DFT results

Within PBEsol+DMFT, Au3Pd3Mo2 in Pmmn (periodic 2/2 multilayer) is found to have a largest lasting moment of a d shell in the paramagnet of 1.096 μB, a largest instantaneous moment of a d shell of 2.160 μB and a mass enhancement of the quasiparticles of 1.547.

Pb3SnSeSTe2 in Cm (1 + 1 superlattice) was studied in MACE-MPA-0 (machine-learned potential), where its formation energy equals -0.4 eV/atom.

Within Stillinger-Weber (force field), CdZnHg2S4 in Cm (periodic 1/1 multilayer) is found to have an elastic Debye temperature of 240.4 K.

Within HSE06 hybrid DFT, body-centered cubic titanium is found to have a calculated band gap of 0.0 eV. Experiment gives it a band gap of 0 eV (β (bcc), metallic, no gap).